Q: What does rev-vdW-DF2 give for a (310)-oriented surface of ScSe4Te (No. 12)?
A: The surface energy σ is 0.24 J/m2.

Q: What does r2SCAN give for the (011) surface of AgZn3InS5 (P1)?
A: The surface energy σ is 0.43 J/m2.

Task: estimate the r2SCAN result for the (21-30) surface of Zn2InGaO5 (P63/mmc).
Answer: surface energy σ 1.20 J/m2

Q: What does r2SCAN give for a (130)-oriented surface of Ca2O4Zr (No. 55)?
A: The surface energy σ is 1.26 J/m2.

Task: estimate the LDA result for a (110)-oriented surface of Ga3Ta (No. 139).
Answer: surface energy σ 1.48 J/m2

Task: estimate the r2SCAN result for a (001)-oriented surface of As3Rh3Sr2 (No. 71).
Answer: surface energy σ 0.73 J/m2

Task: estimate the r2SCAN result for a (111)-oriented surface of Ba3Ge5 (No. 63).
Answer: surface energy σ 0.54 J/m2

Task: estimate the r2SCAN result for a (10-11)-oriented surface of Fe9HoSc2 (No. 166).
Answer: surface energy σ 2.02 J/m2

Task: estimate the r2SCAN result for a (112)-oriented surface of AlAu3Cu4 (No. 71).
Answer: surface energy σ 1.25 J/m2

Q: What does r2SCAN give for a (113)-oriented surface of BiCaPd6 (No. 123)?
A: The surface energy σ is 1.18 J/m2.

Task: estimate the r2SCAN result for the (111) surface of Sm2Pd5Cu5 (Cmmm).
Answer: surface energy σ 1.49 J/m2

Task: estimate the r2SCAN+rVV10 result for the (311) surface of In32SiP31 (P-43m).
Answer: surface energy σ 0.98 J/m2

Task: estimate the r2SCAN result for a (20-1)-oriented surface of OZn2Zr4 (No. 12).
Answer: surface energy σ 1.59 J/m2

Q: What does PBEsol give for a (001)-oriented surface of As2BaCu6 (No. 123) (differently terminated)?
A: The surface energy σ is 0.92 J/m2.

Q: What does r2SCAN give for a (01-2)-oriented surface of La7N16O8SbTa8 (No. 1)?
A: The surface energy σ is 1.37 J/m2.

Q: What does r2SCAN+rVV10 give for the (112) surface of CsAu2Bi2 (I4/mmm)?
A: The surface energy σ is 0.31 J/m2.

Task: estimate the r2SCAN result for a (211)-oriented surface of HgTlY2 (No. 225).
Answer: surface energy σ 1.00 J/m2

Task: estimate the r2SCAN result for a (114)-oriented surface of Ga2Nb3Ni3 (No. 63) (non-spin-polarized).
Answer: surface energy σ 1.95 J/m2

Task: estimate the r2SCAN result for a (103)-oriented surface of Cd2SSe (No. 122).
Answer: surface energy σ 0.58 J/m2

Task: estimate the r2SCAN+rVV10 result for the (001) surface of Zr3PtC (Pnma).
Answer: surface energy σ 2.44 J/m2

Task: estimate the r2SCAN result for a (0001)-oriented surface of CsO2Sm (No. 194).
Answer: surface energy σ 0.36 J/m2

Q: What does r2SCAN give for a (001)-oriented surface of Mo4Si3V (No. 140)?
A: The surface energy σ is 2.49 J/m2.

Task: estimate the r2SCAN+rVV10 result for a (11-20)-oriented surface of wurtzite indium(III) antimonide.
Answer: surface energy σ 0.49 J/m2

Q: What does r2SCAN give for the (110) surface of Ca7YF16 (Fm-3m)?
A: The surface energy σ is 0.48 J/m2.

Q: What does r2SCAN give for a (11-21)-oriented surface of AlMg2Tm3 (No. 164)?
A: The surface energy σ is 1.25 J/m2.

Task: estimate the r2SCAN result for a (010)-oriented surface of CsLaTe3Zn (No. 63).
Answer: surface energy σ 0.19 J/m2

Task: estimate the r2SCAN+rVV10 result for a (010)-oriented surface of ZrSi2-type hafnium disilicide.
Answer: surface energy σ 2.06 J/m2

Task: estimate the r2SCAN result for a (10-12)-oriented surface of AlBeLa3S7 (No. 173).
Answer: surface energy σ 0.70 J/m2

Task: estimate the r2SCAN result for a (10-10)-oriented surface of AsP2Sr3 (No. 189).
Answer: surface energy σ 0.93 J/m2

Q: What does r2SCAN give for a (001)-oriented surface of BaGa2Mg5 (No. 71)?
A: The surface energy σ is 0.78 J/m2.

Task: estimate the r2SCAN result for the (111) surface of Er2Ni21B6 (Fm-3m).
Answer: surface energy σ 2.17 J/m2

Task: estimate the r2SCAN result for the (11-20) surface of C14 FeBe2 (P63/mmc).
Answer: surface energy σ 2.90 J/m2